Simulation summary

At the r²SCAN+rVV10 level, an isolated TiO2(110) slab of 2 cation planes built from the α-PbO2-like Pbcn phase (hkl relative to a 4.5 Å × 5.5 Å × 4.9 Å cell, unpassivated) (remark: not checked against measurements) shows a surface stress along the cell's 4.88 Å edge (positive if tensile) of -5.02 N/m, a surface stress perpendicular to the cell's 4.88 Å edge (positive if tensile) of -1.67 N/m and a magnitude of the shear surface stress along the cell's 4.88 Å edge of 0.00 N/m.